Calculated properties

Q: What does r2SCAN give for CeIr2Ge2 (space group P4/nmm)?
A: The mean interband ε″ (800–2500 nm) is 34.

Q: What does r2SCAN give for BaZr<sub>4</sub>(AsO<sub>4</sub>)<sub>6</sub> (space group R-3, #148)?
A: The absolute value of the nuclear quadrupole coupling constant of arsenic is 12.9 MHz and the max. NQR freq. (As) is 6.76 MHz.